Computed values

CaMgP2O7 (space group P-1), interstitial H, in the growth that favours it most; r²SCAN with HSE06 band edges; formation energy with Fermi level at valence band top (charge +1): -2.11 eV; formation energy with Fermi level at valence band top (charge -1): 6.47 eV